DFT results

Within r²SCAN+SOC, Pd1 Pt1 S1 Te3 in P3m1 is found to have a density of states within about 0.2 eV of the Fermi level of 0.501 states/eV per atom.

Within MS-PBEl, Nb2 Pt1 Si2 in Immm is found to have a density of states within about 0.2 eV of the Fermi level of 0.338 states/eV per atom.

Within rev-vdW-DF2, Lu1 Ru1 Zn2 in I4/mmm is found to have a density of states within about 0.2 eV of the Fermi level of 0.384 states/eV per atom and a mean Fermi velocity of 5.995 10⁵ m/s.

As1 Sn1 in P6₃/mmc was studied in WC, where its density of states within about 0.2 eV of the Fermi level equals 0.279 states/eV per atom.

Within WC, MgYPdCu in F-43m is found to have a density of states within about 0.2 eV of the Fermi level of 0.634 states/eV per atom and a mean Fermi velocity of 5.842 10⁵ m/s.

Within r²SCAN+rVV10, Au2 In4 Pd1 in R3̄m is found to have a density of states within about 0.2 eV of the Fermi level of 0.358 states/eV per atom.

Within r2SCAN meta-GGA, Ge3 Mo1 Si1 Ti1 in C2 (-0.75% equibiaxial strain in (010)) is found to have a density of states within about 0.2 eV of the Fermi level of 0.362 states/eV per atom, an energy relative to the unstrained cell of 1.617 meV/atom and a mean in-plane stress, positive in tension of -2.670 GPa.

Within DFT (PBEsol), Ni1 Si1 Y1 in P6̄m2 (with the lattice vectors of YAuSi) is found to have a density of states within about 0.2 eV of the Fermi level of 0.733 states/eV per atom, a mean Fermi velocity of 3.975 10⁵ m/s, a largest spin moment on one atom of 0.000 μB, a Drude plasma energy (mean over directions) of 4.278 eV, a Drude plasma energy (in the basal plane) of 3.844 eV and a Drude plasma energy (along c) of 5.035 eV.

Within DFT (PBEsol), ordered Al₀.₅Ga₀.₅ in P6̄m2 is found to have a density of states within about 0.2 eV of the Fermi level of 0.424 states/eV per atom.

Within r²SCAN+D3(BJ)-ATM, V2ZnN in R-3m is found to have a density of states within about 0.2 eV of the Fermi level of 0.580 states/eV per atom and a mean Fermi velocity of 3.280 10⁵ m/s.

C2 Ge2 Pb3 Sn1 in Pmm2 (-1.6% equibiaxial strain in (001)) was studied in r2SCAN meta-GGA, where its density of states within about 0.2 eV of the Fermi level equals 0.251 states/eV per atom, its energy relative to the unstrained cell equals 3.831 meV/atom and its mean in-plane stress, positive in tension equals -1.624 GPa.

Within r2SCAN meta-GGA, Ag6 Al1 Zn1 in P6̄m2 is found to have a density of states within about 0.2 eV of the Fermi level of 0.308 states/eV per atom.